First-principles data

RhPd<sub>3</sub> (space group I4/mmm) by DFT (r2SCAN) → Im ε<sub>inter</sub> at ħω = 0.5 eV 102, Im ε<sub>inter</sub> at ħω = 0.75 eV 99, Im ε<sub>inter</sub> at ħω = 1 eV 59, Im ε<sub>inter</sub> at ħω = 1.25 eV 42, Im ε<sub>inter</sub> at ħω = 1.5 eV 33, Im ε<sub>inter</sub> at ħω = 2 eV 25
RbRuBrCl6 (space group P1) by r2SCAN+rVV10 → formation enthalpy -0.99 eV/atom